Simulation summary

[r2SCAN meta-GGA] Nb₃HC₂O (P3̄m1): energy of formation = -0.9 eV/atom
[B3LYP] Au17GaAl18S36 (P-6m2): energy of formation = -0.9 eV/atom
[r2SCAN+rVV10] In₂TiTe₄ (I4̄): energy of formation = -0.4 eV/atom
[r2SCAN meta-GGA] CaY₂Be₂Si₂O₁₀ (P2₁/c): energy of formation = -3.4 eV/atom
[r2SCAN+rVV10] (As₄SeS₂)(As₄S₃)₂ (Cm): energy of formation = -0.1 eV/atom
[r2SCAN meta-GGA] Zr13Nb6C18O2 (R-3m): energy of formation = -1.1 eV/atom
[r2SCAN meta-GGA] YScN2 (Fd-3m): energy of formation = -2.0 eV/atom
[r2SCAN meta-GGA] CsBaVO₄ (Pnma): energy of formation = -2.9 eV/atom
[HSE06+D3] K₃SbTe₃ (R3m): energy of formation = -0.8 eV/atom
[r2SCAN meta-GGA] Nb₃Ir₅ (P4/mmm): energy of formation = -0.6 eV/atom
[r2SCAN meta-GGA] Ba₇Cl₂F₁₂ (P6̄): energy of formation = -4.0 eV/atom
[r2SCAN+U] Y₂NiCrO₆ (P2₁/c): energy of formation = -2.9 eV/atom